According to r2SCAN+rVV10, the band of the O-H stretch of OH bonded to Hf (one mode per cell) at the reacting site before the step O-H* + GaEt3 → O-GaEt2* + C2H6 on HfO2(-111) (monoclinic, hydroxylated, terminal OH 2.3/nm², bridging OH 2.3/nm²) (A_cell = 1.3 nm²) (remark: not checked against measurements) has an absolute IR intensity A per cell (E-field perpendicular to the surface) of 13 km/mol. According to r2SCAN+rVV10, the band of the antisymmetric W-O stretch of O bonded to Mo and three W (one mode per cell) at the reacting site after the step MoO2Cl* → MoO2* + Cl* (earlier: MoO2Cl2 dissociates at its bond to Cl) on bare W(110) (1.1 nm² cell) (remark: not checked against measurements; other bonds also changed, which the equation doesn't show; the product may have lower forms) has an absolute IR intensity A per cell (E-field perpendicular to the surface) of 0.1 km/mol. At the r2SCAN+rVV10 level, the band of the bend of CH bonded to two C and Ru (mixed with the C-C stretch of CH bonded to two C and Ru; the highest in wavenumber of 7 such; 2 modes per cell) at the reacting site after the step Ru(chd)(CO)3 → Ru(chd)(CO)2* + CO (chd = 1,3-cyclohexadiene) on β-Si3N4(0001) with 6.0 NH2/nm² and 6.0 NH/nm² (A_cell = 1.5 nm²) (remark: not checked against measurements; the product may have lower forms) shows an absolute IR intensity A per cell (E-field perpendicular to the surface) of 0.0 km/mol. According to DFT-PBEsol, the band of the scissor of CH2 bonded to C and Si (one mode per cell) at the reacting site after the step O-H* + Si(nPr)Cl3 → O-Si(nPr)Cl2* + HCl on hydroxylated α-Al2O3(0001) (15.3 bridging OH/nm²) (A_cell = 1.4 nm²) (remark: not checked against measurements; the product may have lower forms; rough, from few k-points) has an I_IR per cell (in-plane, x + y) of 2.6 km/mol. At the rev-vdW-DF2 level, the band of the skeletal bend at N bonded to two C and Ta (mixed with the Ta-N stretch of N bonded to two C and Ta; rock of CH3 bonded to N; one mode per cell) at the reacting site after the step Ta(NMe2)5 → Ta(NMe2)4* + NMe2* on clean Ru(0001) (A_cell = 1.0 nm²) (remark: not checked against measurements; the product may have lower forms) shows an absolute IR intensity A per cell (E-field perpendicular to the surface) of 6.7 km/mol. At the DFT-PBEsol level, the band of the twist of CH2 bonded to C and N (mixed with the wag of CH2 bonded to two C; the higher in wavenumber of 2 such; one mode per cell) at the reacting site after the step O-H* + SiMe3(NC4H8) → O-SiMe2(NC4H8)* + CH4 on low-cristobalite SiO2(101) (single-silanol coverage: 4.9 nm⁻²) (A_cell = 1.6 nm²) (remark: not checked against measurements; the product may have lower forms) shows an absolute IR intensity A per cell (E-field perpendicular to the surface) of 0.8 km/mol. According to DFT-PBEsol, the band of the bend of GeH bonded to three Si (2 modes per cell) at the reacting site after the step H2O(g) → OH* + H* (at the two atoms of one dimer (bare Si and bare Ge)) on adsorbate-free Si(001)-(2x1) (A_cell = 2.4 nm²) (remark: not checked against measurements; the product may have lower forms; rough, from few k-points) has an I_IR per cell (in-plane, x + y) of 800 km/mol. At the DFT-PBEsol level, the band of the symmetric Si-O stretch of O bonded to Ga and Si (mixed with the Ga-O stretch of O bonded to Ga and Si; one mode per cell) at the reacting site after the step O-H* + O-Si(SiCl3)Cl2* → (O)2Si(SiCl3)Cl* + HCl (earlier: Si2Cl6 binds at O-H and loses Cl as HCl; SiCl3 = trichlorosilyl) on amorphous InGaZnO4 with 6.9 OH per nm² (1.2 nm² cell) (remark: not checked against measurements; one small patch, and a learned potential made the glass; another conformer than in r2SCAN+rVV10; a dipole slope is far from the other methods'; the product may have lower forms) shows an absolute IR intensity A per cell (E-field perpendicular to the surface) of 150 km/mol.